crystal; symmetry; system; functional; remark; effective activation energy at 300 °C of diffusion by the Sc interstitial, formation plus migration [eV]
ScAl; Pm-3m; Sc-rich by 0.2 at.%; RPBE + dilute-defect thermodynamics; "the same calculation in r2SCAN missed its lab check on diffusion in compounds; a lower path may exist"; 4.32